interstitial-type O defect near the interface of an orthorhombic Hf0.5Zr0.5O2(100) layer on non-crystalline SiO2, 0.2 Å into the orthorhombic Hf0.5Zr0.5O2 from interface 1, bonded to 1 Hf + 2 Zr at charge +1, bonded to 1 Hf + 2 Zr at charge -2 by HSE06 (remark: one site in one model; the defect moves or rebonds away from this site; this method missed its lab check) -> transition level above valence band of amorphous SiO2 (0/-2) 2.59 eV, transition level below conduction band of amorphous SiO2 (0/-2) 4.89 eV